First-principles data

According to r²SCAN, the Zr4SiC2(0001) surface [#194] has a r²SCAN adsorption energy E_ads of molecularly adsorbed NH3 of -0.93 eV. At the HSE06 level, LuBiO4 [P2/c] shows a calculated direct band gap of 2.06 eV.